DFT results

Calculations on the potassium molybdenum chloride KMoCl6 (space group Cm) with r²SCAN+U+rVV10 yield an average on-site plus induced spin moment μs per Mo of 1 μ_B.
Calculations on Sr4LaZn5 (space group P4/mmm) with r²SCAN yield an average on-site plus induced spin moment μs per La of 0.27 μ_B.
With r²SCAN+rVV10, we obtain for Fr2RhO3 (space group Cmcm) an average on-site plus induced spin moment μs per Rh of 1 μ_B.
With r²SCAN+U, we obtain for the lead indium molybdenum fluoride PbInMoF6 (space group P-31c) an average on-site plus induced spin moment μs per Mo of 3 μ_B.
Calculations on the yttrium manganese platinum silicide Y2MnPt3Si4 (space group P-4m2) with r²SCAN yield an average on-site plus induced spin moment μs per Mn of 3.57 μ_B.
Calculations on V3AsTe3 (space group P6_3/m) with r²SCAN yield an average on-site plus induced spin moment μs per V of 1.69 μ_B.
With r²SCAN+U, we obtain for Y2MgMnO6 (space group C2/m) an average on-site plus induced spin moment μs per Mn of 3 μ_B.
Calculations on CaCo2F6 (space group P-31m) with r²SCAN+U yield an average on-site plus induced spin moment μs per Co of 3 μ_B.
Calculations on nickel chromite (space group I4_1/amd) with r²SCAN yield an average on-site plus induced spin moment μs per Ni of 1.88 μ_B and an average on-site plus induced spin moment μs per Cr of 2.89 μ_B.
With r²SCAN, we obtain for CuFeCr4S8 (space group F-43m) an average on-site plus induced spin moment μs per Fe of 4.33 μ_B and an average on-site plus induced spin moment μs per Cr of 2.83 μ_B.
With r²SCAN, we obtain for RuNiLiNa3O6 (space group C2) an average on-site plus induced spin moment μs per Ni of 1.04 μ_B and an average on-site plus induced spin moment μs per Ru of 2.85 μ_B.
With r²SCAN, we obtain for the barium samarium iron oxide BaSmFe2O5 (space group P4/mmm) an average on-site plus induced spin moment μs per Fe of 4.26 μ_B.